Calculated properties

| crystal | symmetry | case | method | calculated band-gap energy [eV] |
|---|---|---|---|---|
| ordered In₀.₅Ga₀.₅S | - | ultrathin sheet, +3% biaxial strain in its plane | HSE06@PBE | 2.32 |
| YAlB₂N₄ | P3m1, No. 156 | - | PBE+D3(BJ) | 0.00 |